DFT results

Calculations on the migration of a substitutional Pd impurity atom into a neighboring V_Mo in cubic Mo [Im-3m] (jump vector (0.5, 0.5, 0.5) in fractional coordinates, jump length 2.73 Å) with RPBE (remark: not checked against measurements) yield an energy barrier of 0.67 eV.
Calculations on the vacancy-mediated Al self-diffusion jump in orthorhombic Al3Ni [Pnma] (jump from Al Wyckoff position 8d to an equivalent position, length 2.73 Å, displacement [0.16, 0.11, 0.5] in units of the cell vectors) with GGA-PBEsol (remark: not checked against measurements) yield an energy barrier of 0.33 eV.
Calculations on the vacancy-mediated Al self-diffusion jump in orthorhombic ZrAl [Cmcm] (jump vector (1, -0.14, 0.5) in fractional coordinates, jump length 4.28 Å) with RPBE (remark: not checked against measurements; not relaxed in its magnetic state; may depend on the cell's size; another atom leaves its site on the way) yield an energy barrier of 4.43 eV.
Calculations on the migration of a substitutional Al impurity atom into a neighboring V_Au in cubic Au [Fm-3m] (jump vector (0, 0.5, 0.5) in fractional coordinates, jump length 2.92 Å) with RPBE (remark: not checked against measurements) yield an energy barrier of 0.34 eV.
Calculations on the jump of one solute Ge atom into a neighboring Rh vacancy in Rh [Fm-3m] (2.69 Å jump with fractional vector 0, 0.5, 0.5) with r²SCAN (remark: not checked against measurements) yield an energy barrier of 0.46 eV.
With RPBE, we obtain for the vacancy-mediated Al self-diffusion jump in orthorhombic Cu3Al [Pmmn] (hop distance d = 3.63 Å, (Δx/a, Δy/b, Δz/c) = (-0.5, -0.5, -0.33), axes chosen so that a < b) (remark: not checked against measurements) an energy barrier of 2.71 eV.
Calculations on the vacancy-mediated Ni self-diffusion jump in cubic NiAl [Pm-3m] (jump vector (1, 0, 0) in fractional coordinates, jump length 2.86 Å) with r²SCAN (remark: not checked against measurements) yield an energy barrier of 2.82 eV.
Calculations on the migration of a substitutional Re impurity atom into a neighboring V_Cu in cubic Cu [Fm-3m] (jump vector (0, 0.5, 0.5) in fractional coordinates, jump length 2.53 Å) with r²SCAN (remark: not checked against measurements; not relaxed in its magnetic state) yield an energy barrier of 1.05 eV.